Calculated properties

When W substituting for Si at the (114)[1-10] symmetric tilt grain boundary in C11b WSi2 (substituting for Si 1.9 Å from the boundary plane, one antisite atom per 0.82 nm²) is calculated with r²SCAN (remark: not checked against measurements), the segregation energy E_seg (zero: solute substituting in bulk WSi2, negative: bound) is -1.54 eV.